{"compound": "orthorhombic calcium gallium germanide CaGaGe", "space_group": "Pnma, orthorhombic", "method": "r2SCAN", "computed band gap [eV]": 0.00}
{"compound": "monoclinic C7H5ClN4O", "space_group": "P21/c, monoclinic", "method": "r2SCAN+rVV10", "2p orbital population per C atom (occupied states)": 2.8, "C 2p-band center vs. VBM (occupied states) [eV]": -4.60, "1s orbital population per H atom (occupied states)": 0.7, "H 1s-band center vs. VBM (occupied states) [eV]": -5.40, "2p orbital population per O atom (occupied states)": 4.5, "O 2p-band center vs. VBM (occupied states) [eV]": -2.85}
{"compound": "orthorhombic HgCd3As2Br2", "space_group": "Pmma, orthorhombic", "method": "r2SCAN+rVV10", "computed min. direct gap [eV]": 1.40, "computed electronic band gap Eg with SOC included [eV]": 1.41}
{"compound": "tetragonal Sc-Fe-Pt compound ScFePt6", "space_group": "P4/mmm, tetragonal", "method": "r2SCAN", "volume per atom [Å³/atom]": 15.2}
{"compound": "tetragonal lanthanum indium germanide LaIn2Ge", "space_group": "P4/mmm, tetragonal", "method": "r2SCAN", "interband contribution to ε2 at 0.5 eV": 86, "interband contribution to ε2 at 0.75 eV": 66, "interband contribution to ε2 at 1 eV": 36, "interband contribution to ε2 at 1.25 eV": 28, "interband contribution to ε2 at 1.5 eV": 27, "interband contribution to ε2 at 2 eV": 20}
{"compound": "hexagonal Ba-Pt-In compound BaPt4In6", "space_group": "P-6m2, hexagonal", "method": "r2SCAN", "interband contribution to ε2 at 3 eV": 8.9, "interband contribution to ε2 at 5 eV": 6.1}
{"compound": "cubic lead selenide PbSe2", "space_group": "Pa-3, cubic", "method": "r2SCAN+rVV10 shifted to the HSE06 gap", "optical absorption coefficient for vertical transitions at a wavelength of 589 nm [per μm]": 18, "ideal solar cell efficiency for a 0.5 μm thick absorber with direct absorption only [%]": 22.2}
{"compound": "orthorhombic Y-Ni-Sn compound Y2Ni2Sn", "space_group": "Immm, orthorhombic", "method": "r2SCAN", "density of states at the Fermi level [per eV per atom]": 0.67}